Calculated properties

monoclinic Mn2 O7 Ta2 (110) [C2/m, no. 12], thickness t = 10.5 Å; r²SCAN (remark: not the ground state); conduction band minimum below the vacuum level 3.32 eV
trigonal ordered Cd0.25Zn0.75Se0.5Te0.5 (11-20) [P3m1, no. 156], thickness t = 8.4 Å; HSE; conduction band minimum below the vacuum level 3.46 eV
Ba2MgAs2 [Cmc21], (100) surface, 4.5 Å film; HSE12s; conduction band minimum below the vacuum level 1.36 eV
tetragonal Be1 Hg3 S4 (100) [I-42m, no. 121], thickness t = 14.0 Å; GGA-PBEsol; conduction band minimum below the vacuum level 5.67 eV
tetragonal Cu2 Mn1 S4 Si1 (100) [I-42m, no. 121], thickness t = 10.6 Å; HISS; conduction band minimum below the vacuum level 5.60 eV
Ba3RuN3 [P63/m], (0001) surface, 10.9 Å film; r2SCAN+SOC; conduction band minimum below the vacuum level 2.26 eV
rhombohedral Mg3 N2 (11-20) [R-3c, no. 167], thickness t = 5.4 Å; BEEF-vdW; conduction band minimum below the vacuum level 2.94 eV
BaRu2O8 [C2/m], (110) surface, 4.7 Å film; HSE (remark: doubtful); conduction band minimum below the vacuum level 5.74 eV
tetragonal Be1 Ge1 Sb2 (110) [I-42d, no. 122], thickness t = 8.2 Å; HSE; conduction band minimum below the vacuum level 4.50 eV
monoclinic S6 Sn5 (010) [C2/m, no. 12], thickness t = 16.9 Å; BEEF-vdW; conduction band minimum below the vacuum level 4.76 eV
HgZn4S3Te2 [Cm], (010) surface, 6.1 Å film; HSE; conduction band minimum below the vacuum level 3.50 eV
monoclinic I2 Sn1 [C2/m, no. 12], 2D sheet, 2 layers thick; r2SCAN+rVV10; conduction band minimum below the vacuum level 3.73 eV
CuSbS2 [C2/c], (110) surface, 9.8 Å film; r²SCAN; conduction band minimum below the vacuum level 4.46 eV; vs experiment: CuSbS2 (Pnma): electron affinity = 3.43 eV (XPS)
monoclinic Cs2 Se4 Sr1 Zn2 (010) [C2/m, no. 12], thickness t = 8.4 Å; HSE; conduction band minimum below the vacuum level 2.40 eV
monoclinic S2 Sb1 [C2/m, no. 12], 2D sheet, 1-layer slab; r2SCAN+D4; conduction band minimum below the vacuum level 3.31 eV
tetragonal Ag1 K1 Se1 (100) [P4/nmm, no. 129], thickness t = 17.8 Å; r²SCAN; conduction band minimum below the vacuum level 2.82 eV
HfGeO4 [P-421m], (100) surface, 4.6 Å film; GGA-PBEsol; conduction band minimum below the vacuum level 4.97 eV
trigonal K1 Rh1 Te2 (10-10) [P-3m1, no. 164], thickness t = 17.7 Å; HSE03+SOC; conduction band minimum below the vacuum level 3.54 eV
monoclinic Ca1 Cd2 Cs2 S4 (010) [C2/m, no. 12], thickness t = 4.2 Å; r2SCAN+D3(BJ); conduction band minimum below the vacuum level 2.19 eV
orthorhombic Ge1 In4 S3 (100) [Pmmn, no. 59], thickness t = 5.5 Å; GGA-PBEsol; conduction band minimum below the vacuum level 4.11 eV
monoclinic ordered PbS0.2Se0.4Te0.4 (010) [C2/m, no. 12], thickness t = 6.6 Å; r²SCAN; conduction band minimum below the vacuum level 4.32 eV
trigonal ordered Mg0.25Cd0.25Zn0.5Te (11-20) [P3m1, no. 156], thickness t = 6.6 Å; LDA; conduction band minimum below the vacuum level 3.44 eV
rhombohedral At2 Cd1 [R-3m, no. 166], 2D sheet, 1-layer slab; LDA; conduction band minimum below the vacuum level 3.97 eV
SnWMoS6, neutral S vacancy (next to 1 Sn and 2 W) in a sheet, 27-atom cell; HSE12 (remark: doubtful: the k-mesh, or the interpolation on it, may be too coarse); conduction band minimum below the vacuum level 4.60 eV